Compound & Space group & System & Theory & Remark & Result \\
\hline
La$_{2}$LuScO$_{6}$ & P$\bar{6}$m2 & F incorporated on the O sublattice (F$_\text{O}$) (next to 3 Lu), 1 in every 24 substituted & DD-r2SCANH & - & total spin magnetic moment of the cell 1 μ_B; largest atomic spin magnetic moment 0.049 μ_B \\
tetragonal spinel GeCu$_{2}$O$_{4}$ & - & Al incorporated on the Cu sublattice (Al$_\text{Cu}$), 1 in every 8 substituted & r2SCAN & doubtful: the moment doesn't fit the electron count, so bands are partly filled on this k-mesh & total spin magnetic moment of the cell 0.578 μ_B; largest atomic spin magnetic moment 0.692 μ_B \\
NbCo$_{5}$ & Cmmm & (100)-oriented surface, 5.3 Å thin film & r2SCAN & - & net magnetic moment μ 1.27 μB/atom \\
ordered Ta$_{0.2}$Nb$_{0.8}$Mo & P4/mmm & - & r2SCAN+SOC & doubtful: it includes the strain energy of another functional's geometry & E$_{f}$ -0.15 eV/atom \\
Rb$_{2}$KRhF$_{6}$ & Fm$\bar{3}$m & (110)-oriented surface, 12.6 Å thin film & HISS & - & calculated minimum direct energy gap 5.640 eV \\
HfNb$_{2}$Si$_{2}$ & - & film, in (100) orientation,, ca. 10 Å thick, in the ordered crystal's own setting & mBEEF & - & workfunction 4.16 eV \\
Sn5SSe4 & I4/mmm & (100) surface, 8.4 Å film & HISS & - & electron affinity 3.73 eV \\
ordered AlP$_{0.2}$As$_{0.2}$Sb$_{0.6}$ & R3m & (11$\bar{2}$0)-oriented surface, 8.4 Å thin film & TPSS & - & IP 5.12 eV \\
V$_{3}$Mo$_{5}$N$_{8}$ & P$\bar{6}$m2 & In incorporated on the Mo sublattice (In$_\text{Mo}$) (site 1 of 3), 20% In-doped & HSE06 & - & DOS near E$_{F}$ (about ±0.4 eV) 0.296 states/eV per atom; spin polarization around the Fermi energy 8.41 %; total spin magnetic moment of the cell 3.066 μ_B; largest atomic spin magnetic moment 1.556 μ_B \\
Rb$_{4}$CdP$_{2}$ & R$\bar{3}$m & - & r2SCAN & - & incompressibility 16 GPa \\
La$_{2}$WN$_{4}$ & Fddd & (010)-oriented surface, 13.3 Å thin film & r2SCAN & - & electron affinity 2.80 eV \\
FePtO$_{3}$ & Cmmm & - & PBEsol & - & net magnetic moment μ 0.60 μB/atom \\